formula  space group  system  theory  remark  result
Si0.5Ge0.5(100), with OH on each dimer's Si and H on its Ge, on alternate sides of the row  -  O atom (bonded to Si and Ge of the surface) of reacted RuO4 (split into O2Ru (on Ge and Si), O (on Si) and O (on Ge and Si)), coverage 0.82 per nm²  r2SCAN ΔSCF on r2SCAN+rVV10 geometries  not checked against measurements; one random arrangement of the alloy; other products may be lower  core-level O 1s binding-energy shift (relative to O bonded to Ru in gaseous RuO4) -4.38 eV; initial-state part of the O 1s shift (relative to O bonded to Ru in gaseous RuO4) -2.92 eV; final-state (screening) part of the O 1s shift (relative to O bonded to Ru in gaseous RuO4) -1.46 eV
a-InGaZnO (In:Ga:Zn = 1:3:6)  -  O atom (neighbours Zn at 1.95 Å (which has 4 O), In at 2.11 Å (6 O), In at 2.13 Å (5 O)), quenched sample no. 7, free of defects  r2SCAN ΔSCF  not checked against measurements; a learned potential made the glass  core-level O 1s binding-energy shift (relative to its element's mean in the defect-free film) -1.23 eV
amorphous SiO2 on β-Ga2O3(001)  -  O atom (bonded to 3 Ga at 1.84 to 1.92 Å; 1.3 Å into the β-Ga2O3 from the interface) in a stack  PBEsol ΔSCF on HSE06 geometries  atoms' shifts narrowly missed their lab check; one small model of the interface  core-level O 1s binding-energy shift (relative to the mean line inside the β-Ga2O3) 0.22 eV; initial-state part of the O 1s shift (relative to the mean line inside the β-Ga2O3) 0.04 eV; final-state (screening) part of the O 1s shift (relative to the mean line inside the β-Ga2O3) 0.18 eV
α-cristobalite SiO2(101) with 4.9 Si-H per nm²  -  O atom (in C2H5O2; bonded to C, and to Si of the surface) of reacted acetic acid (turned into C2H5O2 (with H from the slab, on Si)), coverage 0.61 per nm²  HSE06 ΔSCF on r2SCAN+rVV10 geometries  not checked against measurements; other products may be lower  core-level O 1s binding-energy shift (relative to O bonded to C in gaseous AcOH) -0.64 eV
amorphous Ga-Zn oxide (Ga:Zn = 1:2)  -  O atom (neighbours Ga at 1.92 Å (which has 4 O), Ga at 1.93 Å (4 O), Zn at 1.94 Å (3 O); 2.93 Å from the defect) at an O vacancy holding one H (charge +1; as H on metal; the missing O was bonded to 1 Ga and 3 Zn; nearest metals Ga at 1.9 Å, Zn at 2.0 Å, Zn at 2.5 Å, Zn at 2.6 Å and Zn at 3.5 Å)  LAK ΔSCF on r2SCAN geometries  not checked against measurements; a learned potential made the glass; without the cell's charged background, about 0.2 eV higher per unit of positive charge  core-level O 1s binding-energy shift (relative to its element's mean in the defect-free film) 0.31 eV
Al0.25Ga0.75N(0001) with an overlayer of Al2O3  -  O atom (bonded to 3 Al at 1.84 to 1.86 Å; 2.7 Å from the defect's centre; 5.0 Å into the amorphous Al2O3 from the interface at the Ga face (0001) of Al0.25Ga0.75N) at an O vacancy (charge +2; 3.6 Å into the amorphous Al2O3 from the interface at the Ga face (0001) of Al0.25Ga0.75N) in a stack  HSE06 ΔSCF  atoms' shifts narrowly missed their lab check; one small model of the interface; the glass has partly ordered; includes a wider rearrangement of the stack  core-level O 1s binding-energy shift (relative to the same atom without the defect) 1.35 eV
metal-insulator-metal stack (amorphous SiO2, Ru(0001) electrodes, O excess of 1.1 atoms/nm²)  -  O atom (bonded to 1 Nb at 1.98 Å and 3 Ru at 2.14 to 2.20 Å; bonded to the added Nb; 1.5 Å outside the electrode's outer plane) at Nb on Si's site (2.5 Å into the amorphous SiO2 from the electrode's outer plane) in a stack  PBEsol ΔSCF on r2SCAN geometries  atoms' shifts narrowly missed their lab check; one small model of the interface  core-level O 1s binding-energy shift (relative to the same atom without the defect) 0.08 eV; initial-state part of the O 1s shift (relative to the same atom without the defect) 0.74 eV; final-state (screening) part of the O 1s shift (relative to the same atom without the defect) -0.66 eV
bare Ta(110)  -  O atom (bonded to 3 Ta of the surface) of reacted N2O (split into N2 (on Ta) and O (on Ta)), coverage 0.81 per nm²  PBEsol ΔSCF on r2SCAN+rVV10 geometries  not checked against measurements; other products may be lower  core-level O 1s binding-energy shift (relative to O bonded to N in gaseous N2O, after adding the adsorbate-free surface's work function) -6.09 eV
amorphous indium-gallium oxide (3:1 In:Ga)  -  O atom (of those within 4 Å) whose 1s level changes most at an O vacancy holding one H (charge +1)  HSE06 ΔSCF on r2SCAN geometries  not checked against measurements; a learned potential made the glass; without the cell's charged background, about 0.2 eV higher per unit of positive charge; some sites aren't minima in HSE06; some sites include a lasting rearrangement of the glass  core-level O 1s binding-energy shift (relative to its element's mean in the defect-free film, mean over the 7 sites where it's bonded to 4 In) 0.09 eV
amorphous In-Ga-Zn oxide (In:Ga:Zn = 3:1:1)  -  O atom (of a hydroxyl; neighbours Zn at 1.94 Å (which has 4 O), In at 2.29 Å (5 O), In at 2.33 Å (6 O); H at 0.969 Å; 0.97 Å from the defect) at interstitial H (charge +1; as a hydroxyl; nearest metals Zn at 2.3 Å, Zn at 2.5 Å, In at 2.6 Å, In at 2.8 Å and In at 2.8 Å)  r2SCAN ΔSCF  a learned potential made the glass; includes a lasting rearrangement of the glass; without the cell's charged background, about 0.2 eV higher per unit of positive charge  core-level O 1s binding-energy shift (relative to its element's mean in the defect-free film) 1.32 eV
SiO2 on 4H-SiC(11-20)  -  O atom (bonded to 1 C at 1.42 Å and 1 Si at 1.68 Å with an angle of 116°; 1.4 Å from the defect's centre; 0.4 Å into the amorphous SiO2 from the interface) at a Si vacancy (charge +1; spin moment 1 μB; 0.7 Å into the 4H-SiC from the interface) in a stack  HSE06 ΔSCF  atoms' shifts narrowly missed their lab check; one small model of the interface; the mean of any spin-split line; includes a wider rearrangement of the stack; atoms move off their sites  core-level O 1s binding-energy shift (relative to the mean line inside the amorphous SiO2 without the defect) 0.37 eV
monoclinic ZrO2  No. 14  calcium–germanium defect pair (Ca_Zr–Ge_Zr), charge -2, atom: O with 1 Ge at 1.82 Å, 1 Zr at 2.10 Å and 1 Ca at 2.34 Å, 1.8 Å from the defect  PBEsol ΔSCF on r2SCAN geometries  such values missed their lab check  core-level O 1s binding-energy shift (relative to the same site in the perfect crystal) -0.54 eV; core-level O 1s binding-energy shift (relative to the mean over O's sites in the perfect crystal) -0.76 eV
amorphous gallium-zinc oxide (5:1 Ga:Zn)  -  O atom (of a hydroxyl; neighbours Ga at 1.94 Å (which has 3 O), Ga at 2.03 Å (6 O), Zn at 2.10 Å (5 O); H at 1.019 Å; 1.02 Å from the defect) at interstitial H (charge -1; as a hydroxyl; nearest metals Zn at 2.5 Å, Ga at 2.5 Å, Ga at 2.6 Å, Ga at 2.6 Å and Ga at 2.8 Å)  HSE06 ΔSCF on r2SCAN geometries  a learned potential made the glass; metals trap two of the electrons; without the cell's charged background, about 0.2 eV higher per unit of positive charge  core-level O 1s binding-energy shift (relative to its element's mean in the defect-free film) 0.48 eV
amorphous In-Ga oxide (In:Ga = 1:5)  -  O atom (neighbours Ga at 1.83 Å (which has 4 O), Ga at 1.92 Å (3 O), In at 2.14 Å (6 O); 3.02 Å from the defect) at an O vacancy holding one H (charge -1; as H on metal; the missing O was bonded to 1 In and 2 Ga; nearest metals Ga at 1.3 Å, Ga at 1.8 Å, In at 2.4 Å, Ga at 3.1 Å and Ga at 3.6 Å)  r2SCAN ΔSCF  not checked against measurements; a learned potential made the glass; the structure isn't a minimum in HSE06; it may ionize in a larger cell; metals trap two of the electrons, and in HSE06 such forms are almost never as stable as charge +1; without the cell's charged background, about 0.2 eV higher per unit of positive charge  core-level O 1s binding-energy shift (relative to its element's mean in the defect-free film) -1.05 eV
hydroxyl-covered hexagonal La2O3(0001) bearing 10.0 OH groups per square nanometer  -  O atom (in C6H19N3OTa; bonded to H and Ta, and to 2 La of the surface; donating an H bond to O) of the adsorbed product of the step O-Ta(NMe2)4* + H2O → O-Ta(NMe2)3(OH)* + HNMe2 (earlier: Ta(NMe2)5 binds at O-H and loses NMe2 as HNMe2), at a coverage of 0.83/nm²  PBEsol ΔSCF on r2SCAN+rVV10 geometries  its lab check passed, but had no case like this; one of several forms of this termination; the surface is metastable, as it has a lower form; the substrate's O line converged slowly; the product may have lower forms; a little less sure, as it converged slowly  core-level O 1s binding-energy shift (relative to the substrate's own line) 2.33 eV
amorphous Al2O3/amorphous InGaZn4O7 heterostructure  -  O atom (bonded to 2 Al at 1.74 to 1.76 Å and 1 Zn at 1.93 Å; bonded to the added Zn; 3.1 Å into the amorphous Al2O3 from the interface) at Zn on Al's site (charge -1; 2.1 Å into the amorphous Al2O3 from the interface) in a stack  PBEsol ΔSCF on HSE06 geometries  atoms' shifts narrowly missed their lab check; one small model of the interface  core-level O 1s binding-energy shift (relative to the same atom without the defect) -1.05 eV; initial-state part of the O 1s shift (relative to the same atom without the defect) -0.83 eV; final-state (screening) part of the O 1s shift (relative to the same atom without the defect) -0.22 eV
zircon-type HfSiO4  -  fluorine–yttrium defect pair (F_O–Y_Hf), charge 0, atom: O with 1 Si at 1.61 Å, 1 Hf at 2.18 Å and 1 Y at 2.21 Å, 2.2 Å from the defect  HSE06 ΔSCF on r2SCAN geometries  such values missed their lab check  core-level O 1s binding-energy shift (relative to the perfect crystal) -0.38 eV
amorphous In-Zn oxide (In:Zn = 2:1)  -  O atom (neighbours Zn at 2.18 Å (which has 4 O), In at 2.21 Å (6 O), In at 2.23 Å (5 O), In at 2.28 Å (6 O)), defect-free, quenched sample 5  LAK ΔSCF on r2SCAN geometries  not checked against measurements; a learned potential made the glass  core-level O 1s binding-energy shift (relative to its element's mean in the defect-free film) -0.16 eV
amorphous HfO2 on amorphous In3GaZn2O8  -  O atom (bonded to 1 Zn at 1.98 Å and 2 Hf at 2.02 to 2.04 Å; 2.2 Å from the defect's centre; 1.5 Å into the amorphous HfO2 from the interface) at an O vacancy with added NH (charge +2; 0.4 Å into the amorphous In3GaZn2O8 from the interface) in a stack  r2SCAN ΔSCF on HSE06 geometries  atoms' shifts narrowly missed their lab check; one small model of the interface; includes a wider rearrangement of the stack; the passivant doesn't stay bonded at the defect; a lower structure may be missing  core-level O 1s binding-energy shift (relative to the same atom without the defect) 0.59 eV
a-InGaZnO (In:Ga:Zn = 1:2:1)  -  O atom (neighbours Ga at 1.88 Å (which has 4 O), Ga at 1.99 Å (4 O), Zn at 2.11 Å (4 O), Ga at 2.12 Å (4 O); 3.59 Å from the defect) at interstitial H (charge -1; as H on metal; nearest metals Ga at 1.6 Å, In at 2.1 Å, Zn at 2.9 Å, Zn at 3.4 Å and Zn at 3.4 Å)  r2SCAN ΔSCF  not checked against measurements; a learned potential made the glass; usually not the lowest form at this charge; includes a lasting rearrangement of the glass; without the cell's charged background, about 0.2 eV higher per unit of positive charge  core-level O 1s binding-energy shift (relative to its element's mean in the defect-free film) 0.70 eV
amorphous In-Ga-Zn oxide (In:Ga:Zn = 2:1:3)  -  O atom (neighbours Zn at 1.93 Å (which has 4 O), Zn at 2.01 Å (3 O), Zn at 2.07 Å (4 O), In at 2.21 Å (6 O); 3.2 Å from the defect) at interstitial H (charge -1; as H on metal; nearest metals Zn at 1.7 Å, Zn at 1.9 Å, Zn at 2.5 Å, Zn at 2.8 Å and Zn at 3.1 Å)  LAK ΔSCF on r2SCAN geometries  not checked against measurements; a learned potential made the glass; usually not the lowest form at this charge; includes a lasting rearrangement of the glass; without the cell's charged background, about 0.2 eV higher per unit of positive charge  core-level O 1s binding-energy shift (relative to its element's mean in the defect-free film) -0.11 eV
amorphous indium-zinc oxide (1:5 In:Zn)  -  O atom (neighbours Zn at 1.95 Å (which has 4 O), Zn at 2.02 Å (4 O), Zn at 2.03 Å (4 O), Zn at 2.34 Å (3 O); 2.5 Å from the defect) at an O vacancy holding one H (charge -1; as H on metal; the missing O was bonded to 1 In and 3 Zn; nearest metals Zn at 1.7 Å, Zn at 1.9 Å, In at 2.1 Å, Zn at 2.6 Å and Zn at 2.9 Å)  r2SCAN ΔSCF  not checked against measurements; a learned potential made the glass; it may ionize in a larger cell; metals trap two of the electrons, and in HSE06 such forms are almost never as stable as charge +1; without the cell's charged background, about 0.2 eV higher per unit of positive charge  core-level O 1s binding-energy shift (relative to its element's mean in the defect-free film) -0.56 eV
amorphous InGaZnO4 cooled from the melt at 3 K/ps  -  O atom (neighbours Ga at 1.93 Å (which has 5 O), Ga at 1.99 Å (5 O), In at 2.26 Å (6 O), In at 2.27 Å (6 O); 1.67 Å from the defect) at an O vacancy (charge +2; the missing O was bonded to 3 Ga; nearest metals Ga at 1.6 Å, Ga at 2.1 Å, Ga at 2.7 Å, Ga at 2.7 Å and In at 3.2 Å)  HSE06 ΔSCF on r2SCAN geometries  not checked against measurements; a learned potential made the glass; includes a lasting rearrangement of the glass; without the cell's charged background, about 0.2 eV higher per unit of positive charge  core-level O 1s binding-energy shift (relative to its element's mean in the defect-free film) 0.04 eV
Si4O5N2/Si(001) interface  -  O atom (bonded to 2 Si at 1.61 to 1.64 Å with an angle of 147°; 2.4 Å from the defect's centre; 0.6 Å into the amorphous Si4O5N2 from the interface) at a regular Si-Si bond with added F (charge 0; spin moment 1 μB; 0.9 Å into the Si from the interface) in a stack  r2SCAN ΔSCF on HSE06 geometries  atoms' shifts narrowly missed their lab check; one small model of the interface; the mean of any spin-split line; a bond of the stack has broken  core-level O 1s binding-energy shift (relative to the mean line inside the amorphous Si4O5N2 without the defect) -0.83 eV
amorphous In2O3  -  O atom (neighbours In at 2.10 Å (which has 5 O), In at 2.15 Å (6 O), In at 2.23 Å (6 O); 1.64 Å from the defect) at an O vacancy holding one H (charge +1; as H on metal; the missing O was bonded to 4 In; nearest metals In at 2.3 Å, In at 2.4 Å, In at 2.5 Å, In at 2.5 Å and In at 3.0 Å)  r2SCAN ΔSCF  not checked against measurements; a learned potential made the glass; without the cell's charged background, about 0.2 eV higher per unit of positive charge  core-level O 1s binding-energy shift (relative to its element's mean in the defect-free film) -0.18 eV
amorphous-phase Ga2O3  -  O atom (neighbours Ga at 1.81 Å (which has 4 O), Ga at 1.85 Å (5 O), Ga at 1.96 Å (3 O); 2.5 Å from the defect) at an O vacancy (charge 0; the missing O was bonded to 2 Ga; nearest metals Ga at 1.4 Å, Ga at 1.6 Å, Ga at 2.7 Å, Ga at 3.6 Å and Ga at 3.6 Å)  LAK ΔSCF on r2SCAN geometries  not checked against measurements; a learned potential made the glass  core-level O 1s binding-energy shift (relative to its element's mean in the defect-free film) 0.36 eV
bare Cu(111)  -  O atom (bonded to C and Si, and to Cu of the surface) of intact adsorbed SiPh(OMe)3, coverage 0.67 per nm²  r2SCAN ΔSCF on r2SCAN+rVV10 geometries  not checked against measurements  core-level O 1s binding-energy shift (relative to O bonded to C and Si in gaseous SiPh(OMe)3, after adding the adsorbate-free surface's work function) -0.14 eV; initial-state part of the O 1s shift (relative to O bonded to C and Si in gaseous SiPh(OMe)3, after adding the adsorbate-free surface's work function) 2.09 eV; final-state (screening) part of the O 1s shift (relative to O bonded to C and Si in gaseous SiPh(OMe)3, after adding the adsorbate-free surface's work function) -2.23 eV
amorphous Al2O3 on the (001) surface of bixbyite In2O3  -  O atom (bonded to 4 Al at 1.86 to 1.95 Å; 5.0 Å from the defect's centre; 5.2 Å into the amorphous Al2O3 from the interface) at an O vacancy (charge +2; 1.9 Å into the amorphous Al2O3 from the interface) in a stack  HSE06 ΔSCF  atoms' shifts narrowly missed their lab check; one small model of the interface; includes a wider rearrangement of the stack; includes this model's interface dipole  core-level O 1s binding-energy shift (relative to the mean line inside the bixbyite In2O3 without the defect) 2.18 eV
Si(100)-(2×1) with every dimer capped by one OH and one H, the OH groups aligned on one side of the row  -  O atom (in a molecule with no bond to the surface; bonded to C; accepting 2 H bonds from O) of intact adsorbed acetone, at a coverage of 0.85/nm²  HSE06 ΔSCF on r2SCAN+rVV10 geometries  not checked against measurements; the surface is metastable, as it has a lower form; at best metastable, as a reacted form is lower; less sure, as electrons probably drifted into a level that the hole pulls down; a charge-transfer final state, so the main line may lie higher  core-level O 1s binding-energy shift (relative to O bonded to C in gaseous acetone) -0.46 eV
o-Hf0.5Zr0.5O2(100) on a-SiO2  -  O atom (bonded to 2 Zr at 2.06 to 2.22 Å and 2 Hf at 2.11 to 2.38 Å; 2.7 Å from the defect's centre; 2.9 Å into the orthorhombic Hf0.5Zr0.5O2 from the interface) at an O vacancy (charge +2; 4.5 Å into the orthorhombic Hf0.5Zr0.5O2 from the interface) in a stack  PBEsol ΔSCF on HSE06 geometries  atoms' shifts narrowly missed their lab check; one small model of the interface; the alloy is an ordered stand-in  core-level O 1s binding-energy shift (relative to the same atom without the defect) 0.51 eV; initial-state part of the O 1s shift (relative to the same atom without the defect) 0.53 eV; final-state (screening) part of the O 1s shift (relative to the same atom without the defect) -0.02 eV
a-InGaZnO (In:Ga:Zn = 5:1:6)  -  O atom (of those within 4 Å) whose 1s level changes most at an O vacancy holding one H (charge -1; with two electrons trapped on metals)  r2SCAN ΔSCF  not checked against measurements; a learned potential made the glass; without the cell's charged background, about 0.2 eV higher per unit of positive charge; most sites may ionize in a larger cell; some sites aren't minima in HSE06; some sites include a lasting rearrangement of the glass; most sites are probably less stable than at charge +1  core-level O 1s binding-energy shift (relative to its element's mean in the defect-free film, mean over 28 sites) -0.30 eV; core-level O 1s binding-energy shift (relative to its element's mean in the defect-free film, lowest of 28 sites) -1.34 eV; core-level O 1s binding-energy shift (relative to its element's mean in the defect-free film, highest of 28 sites) 0.75 eV
amorphous In-Ga-Zn oxide (In:Ga:Zn = 2:1:2)  -  O atom (neighbours Ga at 1.93 Å (which has 4 O), Ga at 1.93 Å (4 O), Zn at 2.00 Å (4 O), Zn at 2.05 Å (2 O); 2.86 Å from the defect) at an O vacancy with one H 2.2 Å away (charge -1; as H on metal; the missing O was bonded to 2 In and 1 Zn; the metals nearest to the vacant site are Zn at 1.7 Å, In at 2.0 Å, In at 2.4 Å, Zn at 2.9 Å and Ga at 3.5 Å)  HSE06 ΔSCF on r2SCAN geometries  not checked against measurements; a learned potential made the glass; metals trap two of the electrons, and in HSE06 such forms are almost never as stable as charge +1; without the cell's charged background, about 0.2 eV higher per unit of positive charge  core-level O 1s binding-energy shift (relative to its element's mean in the defect-free film) 1.11 eV